DFT results

Calculations on polar orthorhombic (Pca21) HfO2 with Mg on 3.12% of the cation sites, compensating vacancies on 1.56% of the O sites and uncompensated vacancies on 3.12% of the O sites (stress-free, one quasi-random Hf31MgO61 cell) with HSE06 hybrid DFT (remark: not checked against measurements) yield a mean static permittivity (at fixed strain) of 20.8, a mean optical permittivity of 4.63, a static permittivity along the long axis a (at fixed strain) of 18.3, a static permittivity along b (at fixed strain) of 22.0 and a static permittivity along the polar axis c (at fixed strain) of 22.1.

With r2SCAN meta-GGA, we obtain for WC (P-6m2) (WC-type phase, compressed in the [2-1-10] direction under uniaxial stress conditions) (remark: the structure may change to another form before the highest stress; past the first instability in r2SCAN) a volume change (at 22% compressive strain) of -9.7 %, a volume change (at 23% compressive strain) of -9.3 %, a volume change (at 24% compressive strain) of -8.9 %, a volume change (at 26% compressive strain) of -9.3 %, a volume change (at 28% compressive strain) of -9.8 % and a volume change (at 30% compressive strain) of -9.8 %.

With HSE06 hybrid DFT, we obtain for V_Ga near the interface of pseudomorphic Al0.5Ga0.5N on GaN(0001) (3.5 Å into the Al0.5Ga0.5N from interface 2, the N face, (000-1), of GaN against Al0.5Ga0.5N, at a site bonded to 4 N, Fermi level at the VBM of GaN, against α-Ga) (remark: one site in one model; the defect moves or rebonds away from this site; a hybrid's energy for a metal is a doubtful reference; not checked against measurements) a formation energy (charge +4) of 6.37 eV, a formation energy (charge +3) of 6.24 eV and a formation energy (charge +2) of 7.10 eV.

With r2SCAN-D4/SMD//B3LYP-D4 with 12 explicit outer waters, we obtain for the aqueous equilibrium [Cu(H2O)6]²⁺ + C7H6N2 ⇌ [Cu(C7H6N2)(H2O)5]²⁺ + H2O (ligand, in any protonation state: benzimidazole) (remark: the same calculation in ωB97M-V/SMD missed its lab check; the method's mean absolute error on like measurements is 2.9 log units) a log10 of the binding constant at 25 °C of 5.7.